First-principles data

According to r2SCAN meta-GGA, an O dangling bond (backed by one Si) with added OH near the interface of SiO2 on Si(001) (4.0 angstroms inside the SiO2 (amorphous) from interface 1) (remark: one site in one model; the site was built around H, so may be tight; a lower structure may be missing; not checked against measurements) has a binding energy (positive if bound) relative to a free OH radical (Fermi level at the VBM of Si) of 1.08 eV, a binding energy (positive if bound) relative to a free OH radical (Fermi level at mid-gap of Si) of 0.70 eV and a binding energy (positive if bound) relative to a free OH radical (Fermi level at the CBM of Si) of 0.32 eV.
According to HISS, a Si dangling bond (backed by two Ge and one O) with added OH near the interface of HfO2/SiO2 on Si0.75Ge0.25(001) strained to Si (0.4 Å deep in Si0.75Ge0.25 from interface 4, the bottom (001) face of Si0.75Ge0.25 in contact with SiO2) (remark: one site in one model; the site was built around H, so may be tight; a lower structure may be missing; not checked against measurements) has an OH binding energy (positive = bound) vs. the free radical, charge state 0 before and after of 5.29 eV, a binding energy (positive if bound) relative to a free OH radical (Fermi level at the VBM of Si0.75Ge0.25) of 5.22 eV, a binding energy (positive if bound) relative to a free OH radical (Fermi level at mid-gap of Si0.75Ge0.25) of 5.29 eV and a binding energy (positive if bound) relative to a free OH radical (Fermi level at the CBM of Si0.75Ge0.25) of 5.16 eV.
At the HISS level, a Si dangling bond (backed by two Si and one O) with added OH near the interface of HfO2 on Si(001) (0.5 Å into the Si from interface 1, the upper (001) face of Si against HfO2) (remark: one site in one model; the site was built around H, so may be tight; a lower structure may be missing; not checked against measurements) shows an OH binding energy (positive = bound) vs. the free radical, charge state 0 before and after of 5.30 eV, a binding energy (positive if bound) relative to a free OH radical (Fermi level at the VBM of Si) of 4.88 eV, a binding energy (positive if bound) relative to a free OH radical (Fermi level at mid-gap of Si) of 5.30 eV and a binding energy (positive if bound) relative to a free OH radical (Fermi level at the CBM of Si) of 5.26 eV.